Simulation summary

Compound; Symmetry; Case; Method; Remark; Result
PtCo3Al4; P4/mmm; +1.5% uniaxial strain along [110]; PET-MAD-S 1.6 (machine-learned potential); -; "E(ε) − E(0) 0.888 meV per atom; tension-positive uniaxial stress 0.943 GPa"
Cd2InSbO6; R3; +2.25% uniaxial strain along [0001], other dimensions held; MACE-MPA-0 (machine-learned potential); -; "E(ε) − E(0) 3.432 meV per atom; tension-positive uniaxial stress 3.702 GPa"
Pt3Al; Pm-3m, #221; -1.6% biaxial strain in the (110) plane; SevenNet-0 (machine-learned potential); -; "E(ε) − E(0) 5.486 meV per atom; average in-plane stress (σxx + σyy)/2 (tensile > 0) -3.570 GPa"
MnNi5Fe2; I4/mmm, #139; -3% biaxial strain in the (001) plane; DFT (PBEsol); doubtful; E(ε) − E(0) 17.92 meV per atom
Mn8Co10NiPd; I4/mmm, #139; +2.4% biaxial strain in the (001) plane, other dimensions held; PET-OMat-S (machine-learned potential); -; "E(ε) − E(0) 14.98 meV per atom; average in-plane stress (σxx + σyy)/2 (tensile > 0) 8.210 GPa"
SrLaAgSe3; C2/m; +1.5% biaxial strain in the (010) plane; PET-OMAD-S (machine-learned potential); -; "E(ε) − E(0) 2.214 meV per atom; average in-plane stress (σxx + σyy)/2 (tensile > 0) 0.867 GPa"
ordered In0.5Ga0.5P; P3m1, #156; +1.5% biaxial strain in the (0001) plane; PET-OMat-S (machine-learned potential); -; "E(ε) − E(0) 4.678 meV per atom; average in-plane stress (σxx + σyy)/2 (tensile > 0) 2.072 GPa"
V7Cr6; R-3m; +4.5% biaxial strain in the (0001) plane; MACE-MPA-0 (machine-learned potential); -; "E(ε) − E(0) 40.40 meV per atom; average in-plane stress (σxx + σyy)/2 (tensile > 0) 10.56 GPa"
hexagonal-diamond Ge; P6_3/mmc, #194; +4.5% biaxial strain in the (11-20) plane; rSCAN; -; "E(ε) − E(0) 45.56 meV per atom; average in-plane stress (σxx + σyy)/2 (tensile > 0) 6.513 GPa"
Fe3CoPd2Ni6; P4mm, #99; +1.5% biaxial strain in the (110) plane; PET-OMat-S (machine-learned potential); -; "E(ε) − E(0) 5.632 meV per atom; average in-plane stress (σxx + σyy)/2 (tensile > 0) 5.036 GPa"
Tl2SnCl6; Fm-3m, #225; +1.5% biaxial strain in the (001) plane; DFT (PBEsol); -; "E(ε) − E(0) 0.722 meV per atom; average in-plane stress (σxx + σyy)/2 (tensile > 0) 0.343 GPa"
Y2C3N6; C2/m; +2.4% biaxial strain in the (001) plane; PET-OMat-S (machine-learned potential); -; "E(ε) − E(0) 6.880 meV per atom; average in-plane stress (σxx + σyy)/2 (tensile > 0) 3.456 GPa"
ordered Cd0.25Hg0.75S; P-43m, #215; -1.5% biaxial strain in the (110) plane; r2SCAN meta-GGA; -; "E(ε) − E(0) 3.057 meV per atom; average in-plane stress (σxx + σyy)/2 (tensile > 0) -1.183 GPa"
ordered MgSn0.5Si0.5N2; I-4, #82; -4.5% biaxial strain in the (001) plane, other dimensions held; vdW-DF2; -; "E(ε) − E(0) 53.66 meV per atom; average in-plane stress (σxx + σyy)/2 (tensile > 0) -16.12 GPa"
ordered La4PtSeTe0.5S1.5; C2/m, #12; -2.25% biaxial strain in the (100) plane, other dimensions held; PET-OMAD-S (machine-learned potential); -; "E(ε) − E(0) 17.92 meV per atom; average in-plane stress (σxx + σyy)/2 (tensile > 0) -5.189 GPa"
Ba2InGaO5; Cm; +1% biaxial strain in the (001) plane; DFT (PBEsol); -; "E(ε) − E(0) 1.359 meV per atom; average in-plane stress (σxx + σyy)/2 (tensile > 0) 1.499 GPa"